- Cu66Ni19P15 metallic glass: DFT (r2SCAN) (remark: a learned potential made the glass; this method failed its lab check) total thermal conductivity (600 K) 12.5 W/(m K)
- amorphous Ti51Hf26Nb18Al5: DFT (r2SCAN) (remark: a learned potential made the glass; some cells are partly ordered; this method failed its lab check) total thermal conductivity (100 K) 1.83 W/(m K), total thermal conductivity (150 K) 2.60 W/(m K), total thermal conductivity (200 K) 3.34 W/(m K), total thermal conductivity (250 K) 4.08 W/(m K), total thermal conductivity (400 K) 6.33 W/(m K), total thermal conductivity (500 K) 7.87 W/(m K)
- Nb78Ge22 metallic glass: DFT (r2SCAN) (remark: a learned potential made the glass; this method failed its lab check) total thermal conductivity (100 K) 2.10 W/(m K), total thermal conductivity (150 K) 2.97 W/(m K), total thermal conductivity (200 K) 3.80 W/(m K), total thermal conductivity (250 K) 4.62 W/(m K), total thermal conductivity (400 K) 7.10 W/(m K), total thermal conductivity (500 K) 8.78 W/(m K)
- W45Al25Hf15Si15 metallic glass: DFT (r2SCAN) (remark: a learned potential made the glass; some cells are partly ordered; this method failed its lab check) total thermal conductivity (600 K) 7.66 W/(m K)
- Ta50Y50 metallic glass: DFT (r2SCAN) (remark: a learned potential made the glass; this method failed its lab check) total thermal conductivity (600 K) 8.14 W/(m K)
- W49Zn29Al22 metallic glass: DFT (r2SCAN) (remark: a learned potential made the glass; some cells are partly ordered; this method failed its lab check) total thermal conductivity (100 K) 1.63 W/(m K), total thermal conductivity (150 K) 2.29 W/(m K), total thermal conductivity (200 K) 2.93 W/(m K), total thermal conductivity (250 K) 3.54 W/(m K), total thermal conductivity (400 K) 5.40 W/(m K), total thermal conductivity (500 K) 6.67 W/(m K)
- amorphous Pd80Si20: DFT (r2SCAN) (remark: a learned potential made the glass; this method failed its lab check) total thermal conductivity (600 K) 16.9 W/(m K)
- Zr63Al22Cu15 metallic glass: DFT (r2SCAN) (remark: a learned potential made the glass; this method failed its lab check) total thermal conductivity (600 K) 9.05 W/(m K)
- Al75W25 metallic glass: DFT (r2SCAN) (remark: a learned potential made the glass; some cells are partly ordered; this method failed its lab check) total thermal conductivity (600 K) 6.18 W/(m K)
- a-B40Mo31W19Si10: DFT (r2SCAN) (remark: a learned potential made the glass; this method failed its lab check) total thermal conductivity (100 K) 1.74 W/(m K), total thermal conductivity (150 K) 2.50 W/(m K), total thermal conductivity (200 K) 3.21 W/(m K), total thermal conductivity (250 K) 3.92 W/(m K), total thermal conductivity (400 K) 6.07 W/(m K), total thermal conductivity (500 K) 7.53 W/(m K)
- amorphous W68Al14B12Zr6: DFT (r2SCAN) (remark: a learned potential made the glass; this method failed its lab check) total thermal conductivity (100 K) 1.82 W/(m K), total thermal conductivity (150 K) 2.55 W/(m K), total thermal conductivity (200 K) 3.25 W/(m K), total thermal conductivity (250 K) 3.96 W/(m K), total thermal conductivity (400 K) 6.15 W/(m K), total thermal conductivity (500 K) 7.64 W/(m K)
- B40Mo34W16Ti10 metallic glass: DFT (r2SCAN) (remark: a learned potential made the glass; this method failed its lab check) total thermal conductivity (100 K) 1.76 W/(m K), total thermal conductivity (150 K) 2.53 W/(m K), total thermal conductivity (200 K) 3.28 W/(m K), total thermal conductivity (250 K) 4.03 W/(m K), total thermal conductivity (400 K) 6.30 W/(m K), total thermal conductivity (500 K) 7.84 W/(m K)
- amorphous W62Ta27Ni11: DFT (r2SCAN) (remark: a learned potential made the glass; some cells are partly ordered; this method failed its lab check) total thermal conductivity (100 K) 2.24 W/(m K), total thermal conductivity (150 K) 3.18 W/(m K), total thermal conductivity (200 K) 4.08 W/(m K), total thermal conductivity (250 K) 4.96 W/(m K), total thermal conductivity (400 K) 7.60 W/(m K), total thermal conductivity (500 K) 9.37 W/(m K)
- amorphous Zr80Cu20: DFT (r2SCAN) (remark: a learned potential made the glass; this method failed its lab check) total thermal conductivity (100 K) 2.05 W/(m K), total thermal conductivity (150 K) 2.89 W/(m K), total thermal conductivity (200 K) 3.71 W/(m K), total thermal conductivity (250 K) 4.51 W/(m K), total thermal conductivity (400 K) 6.94 W/(m K), total thermal conductivity (500 K) 8.56 W/(m K)
- W80Cu15P5 metallic glass: DFT (r2SCAN) (remark: a learned potential made the glass; this method failed its lab check) total thermal conductivity (600 K) 10.5 W/(m K)
- amorphous Mo79Ge21: DFT (r2SCAN) (remark: a learned potential made the glass; some cells are partly ordered; this method failed its lab check) total thermal conductivity (100 K) 2.27 W/(m K), total thermal conductivity (150 K) 3.24 W/(m K), total thermal conductivity (200 K) 4.15 W/(m K), total thermal conductivity (250 K) 5.04 W/(m K), total thermal conductivity (400 K) 7.72 W/(m K), total thermal conductivity (500 K) 9.53 W/(m K)